Computed values

We ran rev-vdW-DF2//r2SCAN+rVV10 on the reaction Sc* + 3 F* + 2 HBr(g) → Sc vacancy + ScFBr2(g) + 2 HF(g) at a top Sc atom (originally bonded to 5 F) on ScF3(100) (5-fold-coordinated site) (1.62 nm² surface cell) (remark: r2SCAN+rVV10 missed its lab check on which materials etch; the vacancy's form may be peculiar to r2SCAN+rVV10) and found that its energy change of the overall reaction per etched atom is 5.34 eV.
We ran ωB97M-V//r2SCAN+rVV10 on the reaction Hf* + 4 F* + 3 Hhfac(g) → Hf vacancy + HfF(hfac)3(g) + 3 HF(g) at a top Hf atom (originally bonded to 6 F) on amorphous form of HfOF2 (1.39 nm² surface cell) (remark: r2SCAN+rVV10 missed its lab check on which materials etch; one site of one small amorphous model) and found that its energy change of the overall reaction per etched atom is 2.30 eV.
We ran ωB97M-V//r2SCAN+rVV10 on the reaction Y* + 3 HCl(g) + 2 CO(g) → Y vacancy holding 3 H + YCl3(CO)2(g) at a top Y atom (originally bonded to 5 O) on clean Y2O3(111) surface of the bixbyite phase (1.94 nm² surface cell) (remark: not checked against measurements) and found that its energy change of the overall reaction per etched atom is -1.18 eV.
When the etch reaction LaF3(s) + 3 CH3OH(g) → La(OCH3)3(g) + 3 HF(g) of LaF3 bulk phase (P-3c1) is calculated with r2SCAN+rVV10, the energy change of the overall reaction per etched atom is 6.55 eV.
We ran r2SCAN+rVV10 on the reaction Zr* + 4 F* + 2 SiH4(g) → Zr vacancy + ZrH2F2(g) + 2 SiH3F(g) at a top Zr atom (originally bonded to 6 F) on β-ZrF4(100) slab (1.54 nm² surface cell) (remark: this method missed its lab check on which materials etch) and found that its energy change of the overall reaction per etched atom is 5.77 eV.
We ran rev-vdW-DF2//r2SCAN+rVV10 on the reaction Al* + 3 F* + 2 NH3(g) → Al vacancy + AlF3(NH3)2(g) at a top Al atom (originally bonded to 4 F and 2 O) on amorphous AlOF (in a rebuilt form of the surface, 1.39 nm² cell) (remark: not checked against measurements; one site of one small amorphous model) and found that its energy change of the overall reaction per etched atom is 2.12 eV.
We ran HSE06-D3(BJ)//r2SCAN+rVV10 on the reaction Al* + 3 F* + Ga(NMe2)3(g) → Al vacancy + AlF2(NMe2)(g) + GaF(NMe2)2(g) at a top Al atom (originally bonded to 2 O and 2 F) on amorphous Al2O3 with 7.2 F per nm² (1.11 nm² cell) (remark: r2SCAN+rVV10 missed its lab check on which materials etch; one patch of a glass that a learned potential made; the surface is metastable, as it has a lower form) and found that its energy change of the overall reaction per etched atom is 3.36 eV.
When the reaction Y* + 3 F* + 3 Si(CH3)3(OCH3)(g) → Y vacancy + Y(OCH3)3(g) + 3 SiF(CH3)3(g) at a top Y atom (originally bonded to 8 F) on YF3 (010) (1.66 nm² surface cell) is calculated with r2SCAN+rVV10 (remark: this method missed its lab check on which materials etch), the energy change of the overall reaction per etched atom is 6.70 eV.
We ran r2SCAN+rVV10 on the reaction Hf* + 4 F* + 2 C2H6(g) → Hf vacancy + HfF2(C2H5)2(g) + 2 HF(g) at a top Hf atom (originally bonded to 5 F and 1 O) on amorphous HfO2 with 6.7 F per nm² (1.19 nm² cell) (remark: this method missed its lab check on which materials etch; one patch of a glass that a learned potential made; the surface is metastable, as it has a lower form) and found that its energy change of the overall reaction per etched atom is 9.17 eV.
We ran HSE06-D3(BJ)//r2SCAN+rVV10 on the reaction Hf* + 4 F* + Hhfac(g) → Hf vacancy + HfF3(hfac)(g) + HF(g) at a top Hf atom (originally bonded to 6 F) on amorphous form of HfF4 (1.39 nm² surface cell) (remark: r2SCAN+rVV10 missed its lab check on which materials etch; one site of one small amorphous model) and found that its energy change of the overall reaction per etched atom is 2.61 eV.
When the etch reaction CuCl2(s) + HI(g) → CuClI(g) + HCl(g) of CuCl2 bulk phase (C2/m) is calculated with RPBE//r2SCAN+rVV10 (remark: only r2SCAN+rVV10 has a lab check's verdict), the energy change of the overall reaction per etched atom is 0.08 eV.
When the reaction In* + 3 F* + 3 HCOOH(g) → In vacancy + In(HCOO)3(g) + 3 HF(g) at a top In atom (originally bonded to 3 O and 3 F) on fluorinated bixbyite In2O3(111), with 3.4 F per nm² (1.78 nm² cell) is calculated with ωB97M-V//r2SCAN+rVV10 (remark: r2SCAN+rVV10 missed its lab check on which materials etch), the energy change of the overall reaction per etched atom is 5.25 eV.
We ran r2SCAN+rVV10 on the reaction Ir* + 2 Hhfac(g) → Ir(hfac)2(g) + H2(g) at the added Ir atom (originally bonded to 3 Ir) on Ir(111) with an adatom (1.59 nm² surface cell) (remark: not checked against measurements) and found that its energy change of the overall reaction per etched atom is 0.37 eV.
When the reaction Zr* + 4 F* + SiBr4(g) → Zr vacancy + ZrF3Br(g) + SiFBr3(g) at a top Zr atom (originally bonded to 6 F) on β-ZrF4(100) slab (1.54 nm² surface cell) is calculated with ωB97M-V//r2SCAN+rVV10 (remark: r2SCAN+rVV10 missed its lab check on which materials etch), the energy change of the overall reaction per etched atom is 3.17 eV.
We ran r2SCAN+rVV10 on the etch reaction HfO2(s) + 4 Hhfac(g) → Hf(hfac)4(g) + 2 H2O(g) of bulk HfO2 (P21/c) and found that its energy change of the overall reaction per etched atom is -0.71 eV.
When the reaction Co* + 2 Cl* + Hacac(g) → CoCl(acac)(g) + HCl(g) at the added Co atom (originally bonded to 4 Cl) on CoCl2(10-14) carrying one additional CoCl2 formula unit (1.49 nm² surface cell) is calculated with HSE06-D3(BJ)//r2SCAN+rVV10 (remark: r2SCAN+rVV10 missed its lab check on which materials etch), the energy change of the overall reaction per etched atom is 1.12 eV.
When the reaction Al* + 3 F* + Al(CH3)3(g) → AlF2(CH3)(g) + AlF(CH3)2(g) at the added Al atom (originally bonded to 5 F) on α-AlF3(01-12) with one added AlF3 unit (1.92 nm² cell) is calculated with ωB97M-V//r2SCAN+rVV10 (remark: r2SCAN+rVV10 missed its lab check on which materials etch), the energy change of the overall reaction per etched atom is 2.89 eV.
We ran HSE06-D3(BJ)//r2SCAN+rVV10 on the reaction Zn* + 2 H(Me2amd)(g) → Zn vacancy holding 2 H + Zn(Me2amd)2(g) (Me2amd = N,N'-dimethylacetamidinate) at a top Zn atom (originally bonded to 3 O) on bare wurtzite ZnO(10-10) (1.34 nm² cell) (remark: r2SCAN+rVV10 missed its lab check on which materials etch) and found that its energy change of the overall reaction per etched atom is 0.15 eV.
We ran r2SCAN+rVV10 on the reaction Ga* + 3 F* + 2 HNMe2(g) → Ga vacancy + GaF(NMe2)2(g) + 2 HF(g) at a top Ga atom (originally bonded to 5 F) on GaF3(01-12) (5-fold-coordinated site) (2.01 nm² surface cell) (remark: this method missed its lab check on which materials etch) and found that its energy change of the overall reaction per etched atom is 5.53 eV.
We ran rev-vdW-DF2//r2SCAN+rVV10 on the reaction Mg* + 2 Cl* + 2 PMe3(g) → Mg vacancy + MgCl2(PMe3)2(g) at a top Mg atom (originally bonded to 5 Cl) on MgCl2 (10-14) (1.56 nm² surface cell) (remark: not checked against measurements) and found that its energy change of the overall reaction per etched atom is 1.14 eV.
We ran HSE06-D3(BJ)//r2SCAN+rVV10 on the etch reaction CaF2(s) + HCl(g) → CaFCl(g) + HF(g) of CaF2 bulk phase (Fm-3m) (remark: only r2SCAN+rVV10 has a lab check's verdict) and found that its energy change of the overall reaction per etched atom is 4.24 eV.
When the reaction Ga* + 3 F* + 2 HCl(g) → Ga vacancy + GaFCl2(g) + 2 HF(g) at a top Ga atom (originally bonded to 3 F and 2 O) on fluorinated β-Ga2O3 (010) surface with an F coverage of 11.6 nm⁻² (1.37 nm² surface cell) is calculated with ωB97M-V//r2SCAN+rVV10 (remark: r2SCAN+rVV10 missed its lab check on which materials etch; the surface is metastable, as it has a lower form), the energy change of the overall reaction per etched atom is 4.08 eV.
We ran r2SCAN+rVV10 on the reaction Mg* + 2 F* + SiBr4(g) → Mg vacancy + MgFBr(g) + SiFBr3(g) at a top Mg atom (originally bonded to 5 F) on MgF2 (110) (1.58 nm² surface cell) (remark: this method missed its lab check on which materials etch) and found that its energy change of the overall reaction per etched atom is 5.35 eV.
When the etch reaction NiCl2(s) + iPrOH(g) → NiCl(OiPr)(g) + HCl(g) of bulk NiCl2 (R-3m) is calculated with r2SCAN+rVV10, the energy change of the overall reaction per etched atom is 3.18 eV.